Simulation summary

crystal & symmetry & theory & calculated band gap [eV] \\
\hline
BaSnF₆ & R3̄ & DFT-HSE06 & 7.57 \\
Ca$_{11}$BaSi$_4$Se$_{10}$ & P2$_1$/m, #11 & DFT-HSE06 & 1.21 \\